Crystal  Symmetry  Case  Method  Remark  Result
Ga4Al2As5Sb  P1  -  DFT (r2SCAN)  -  lattice constant a 4.055 Å; lattice constant b 6.681 Å; lattice constant c 10.72 Å
SrZnSb2  P4/nmm  Ca substituting for Sr, 1 in 8  hybrid DFT (HSE06)  doubtful  density of states within about 0.4 eV of the Fermi level 0.105 states/eV per atom
Zn2TlCsSb2  P-3m1  (11-20) face, t_film = 6.8 Å  DFT (LDA)  doubtful: it includes the strain energy of another functional's geometry  surface energy 0.4 J/m2
Ni2ScGe2  I4/mmm  (1 0 0) face, t_film = 3.9 Å  r2SCAN+rVV10  -  work function 4.6 eV
TaW2MoN4  P-6m2  (11-20) surface, 7.1 Å film  vdW-DF2  -  density of states within about 0.2 eV of the Fermi level 0.562 states/eV per atom
CoZrC  P-62m  -  DFT (r2SCAN)  -  formation energy -0.4 eV/atom
Hf2WTiO8  Cmm2  (100) surface, 10.0 Å film  hybrid DFT (HSE06)  -  ionization potential 5.1 eV
SnCSi6  I2_12_12_1  -  DFT (r2SCAN)  doubtful: the cell and its end members may not have kept one structure  energy of mixing from CSi3 and SnSi3 in the P-4m2 structure 57.17 meV/atom
SnTi3O8  P2  -  hybrid DFT (HSE06)  -  volume 11 Å³/atom
TiLiSi2O6 clinopyroxene  C2/c  (1 1 0) face, t_film = 12.6 Å  DFT (r2SCAN)  -  ionization potential 3.9 eV
Ti3MnPd4  P4/mmm  -  DFT-PBEsol  -  elastic constant C33 216.6 GPa; elastic constant C44 60.77 GPa; Poisson's ratio (Hill average) 0.384; longitudinal speed of sound in a polycrystal 5.250 km/s; transverse speed of sound in a polycrystal 2.281 km/s; elastic Debye temperature 315.2 K
Mg2VO4  Fd-3m  Ti substituting for V, 1 in 4  DFT-PBEsol  -  density of states within about 0.4 eV of the Fermi level 0.284 states/eV per atom; spin polarisation near the Fermi level 99.83 %; net spin moment of the cell 3 μB; largest spin moment on one atom 0.822 μB